Calculated properties

| Crystal | Case | Method | Remark | Result |
|---|---|---|---|---|
| acid dissociation [Hg(C3H3O4)(OH)(H2O)2] ⇌ [Hg(C3H2O4)(OH)(H2O)]⁻ + H2O + H⁺ in aqueous solution | ligand, in any protonation state: malonate | LC-ωPBE-D3(BJ)/SMD//B3LYP-D4 with no outer waters and a literature proton hydration energy | the same calculation in ωB97M-V/SMD missed its lab check; the method's mean absolute error on like measurements is 4.1 log units | acid dissociation constant (pKa) at 25 °C 3.9 |
| aqueous-phase deprotonation [TiO(C3H4O4)(H2O)4]²⁺ → [TiO(C3H3O4)(H2O)3]⁺ + H⁺ + H2O | ligand, in any protonation state: malonate | LC-ωPBE-D3(BJ)/SMD//B3LYP-D4 with no outer waters and a literature proton hydration energy | the same calculation in ωB97M-V/SMD missed its lab check; the method's mean absolute error on like measurements is 4.1 log units | acid dissociation constant (pKa) at 25 °C -6.9 |
| acid–base equilibrium [Cr(NO3)(H2O)5]²⁺ ⇌ H⁺ + [Cr(NO3)(OH)(H2O)4]⁺ in aqueous medium | ligand, in any protonation state: nitrate | PBE0-D3(BJ)/SMD//B3LYP-D4 with no outer waters and a literature proton hydration energy | the same calculation in ωB97M-V/SMD missed its lab check; the method's mean absolute error on like measurements is 4.1 log units; a structure keeps a stray imaginary mode | acid dissociation constant (pKa) at 25 °C -1.1 |
| acid dissociation [Zr(C2H4NO2)2(OH)2(H2O)2] ⇌ [Zr(C2H4NO2)2(OH)3]⁻ + H2O + H⁺ in aqueous solution | ligand, in any protonation state: glycinate | ωB97M-V/SMD//B3LYP-D4 with 12 explicit outer waters | this method missed its lab check; the method's mean absolute error on like measurements is 1.6 log units | acid dissociation constant (pKa) at 25 °C 6.7; standard free energy of reaction (ΔG°_r, 25 °C) 38.3 kJ/mol |
| reaction [Fe(C10H13N2O8)(H2O)](aq) ⇌ [Fe(C10H12N2O8)(H2O)]⁻(aq) + H⁺(aq) | ligand, in any protonation state: ethylenediaminetetraacetate | ωB97M-V/SMD//B3LYP-D4 with 12 explicit outer waters | this method missed its lab check; the method's mean absolute error on like measurements is 1.6 log units | acid dissociation constant (pKa) at 25 °C -0.1; standard free energy of reaction (ΔG°_r, 25 °C) -0.5 kJ/mol |
| reaction [Sr(NO3)(H2O)8]⁺ ⇌ [Sr(NO3)(OH)(H2O)6] + H2O + H⁺ in aqueous solution | ligand, in any protonation state: nitrate | ωB97M-V/C-PCM//B3LYP-D4 with no outer waters and a literature proton hydration energy | the same calculation in ωB97M-V/SMD missed its lab check | acid dissociation constant (pKa) at 25 °C 16.3 |
| the aqueous equilibrium [Sc(C2H6O7P2)(H2O)5]⁺ ⇌ [Sc(C2H5O7P2)(H2O)4] + H2O + H⁺ | ligand, in any protonation state: 1-hydroxyethane-1,1-diphosphonate | ωB97M-V/SMD//B3LYP-D4 with no outer waters and a literature proton hydration energy | this method missed its lab check; the method's mean absolute error on like measurements is 4.1 log units | acid dissociation constant (pKa) at 25 °C -0.9; standard free energy of reaction (ΔG°_r, 25 °C) -5.1 kJ/mol |
| reaction [Sr(C6H5O2)(H2O)7]⁺ ⇌ [Sr(C6H4O2)(H2O)6] + H2O + H⁺ in aqueous solution | ligand, in any protonation state: catecholate | ωB97M-V/SMD//B3LYP-D4 with 12 explicit outer waters | this method missed its lab check; the method's mean absolute error on like measurements is 1.6 log units | acid dissociation constant (pKa) at 25 °C 7.2; standard free energy of reaction (ΔG°_r, 25 °C) 41.2 kJ/mol |
| reaction [Hf(C2H3O2)2(OH)2(H2O)2](aq) ⇌ [Hf(C2H3O2)2(OH)3(H2O)]⁻(aq) + H⁺(aq) | ligand, in any protonation state: acetate | ωB97M-V/SMD//B3LYP-D4 with no outer waters and a literature proton hydration energy | this method missed its lab check; the method's mean absolute error on like measurements is 4.1 log units | acid dissociation constant (pKa) at 25 °C 4.9; standard free energy of reaction (ΔG°_r, 25 °C) 27.9 kJ/mol |
| acid dissociation [Au(C2H9N2)(OH)]⁺ ⇌ [Au(C2H8N2)(OH)] + H⁺ in water | ligand, in any protonation state: ethylenediamine | DLPNO-CCSD(T)/CBS//B3LYP-D4 plus ωB97M-V/SMD solvation with no outer waters and a literature proton hydration energy | the same calculation in ωB97M-V/SMD missed its lab check; the method's mean absolute error on like measurements is 4.4 log units | acid dissociation constant (pKa) at 25 °C 7.9 |
| aqueous-phase deprotonation [Sn(C2H9N2)(OH)(H2O)2]²⁺ → [Sn(C2H8N2)(OH)]⁺ + H⁺ + 2 H2O | ligand, in any protonation state: ethylenediamine | r²SCAN-D4/SMD//B3LYP-D4 with 12 explicit outer waters | the same calculation in ωB97M-V/SMD missed its lab check; the method's mean absolute error on like measurements is 2.6 log units | acid dissociation constant (pKa) at 25 °C 3.6 |
| acid dissociation [Cd(H3SiO4)(H2O)5]⁺ ⇌ [Cd(H3SiO4)(OH)(H2O)4] + H⁺ in water | ligand, in any protonation state: silicate | ωB97M-V/SMD//B3LYP-D4 with no outer waters and a literature proton hydration energy | this method missed its lab check; the method's mean absolute error on like measurements is 4.1 log units | acid dissociation constant (pKa) at 25 °C 10.4; standard free energy of reaction (ΔG°_r, 25 °C) 59.2 kJ/mol |
| the aqueous equilibrium [As(C2O4)(OH)4]⁻ ⇌ [AsO2(C2O4)(OH)]²⁻ + H2O + H⁺ | ligand, in any protonation state: oxalate | ωB97M-V/C-PCM//B3LYP-D4 with no outer waters and a literature proton hydration energy | the same calculation in ωB97M-V/SMD missed its lab check | acid dissociation constant (pKa) at 25 °C 14.9 |
| reaction [Y(C6H5O7)(H2O)5](aq) ⇌ [Y(C6H4O7)(H2O)5]⁻(aq) + H⁺(aq) | ligand, in any protonation state: citrate | ωB97M-V/SMD//B3LYP-D4 with 12 explicit outer waters | this method missed its lab check; the method's mean absolute error on like measurements is 1.6 log units | acid dissociation constant (pKa) at 25 °C 8.9; standard free energy of reaction (ΔG°_r, 25 °C) 50.8 kJ/mol |
| acid dissociation [Mn(C6H4O2)(H2O)4] ⇌ [Mn(C6H4O2)(OH)(H2O)2]⁻ + H2O + H⁺ in aqueous solution | ligand, in any protonation state: catecholate | ωB97M-V/SMD//B3LYP-D4 with no outer waters and a literature proton hydration energy | this method missed its lab check; the method's mean absolute error on like measurements is 4.1 log units | acid dissociation constant (pKa) at 25 °C 11.4; standard free energy of reaction (ΔG°_r, 25 °C) 65.2 kJ/mol |
| aqueous equilibrium [Pb(C2H5O7P2)(H2O)3]⁻ ⇌ [Pb(C2H4O7P2)(H2O)]²⁻ + 2 H2O + H⁺ | ligand, in any protonation state: 1-hydroxyethane-1,1-diphosphonate | PBE0-D3(BJ)/SMD//B3LYP-D4 with no outer waters and a literature proton hydration energy | the same calculation in ωB97M-V/SMD missed its lab check; the method's mean absolute error on like measurements is 4.1 log units | acid dissociation constant (pKa) at 25 °C 6.3 |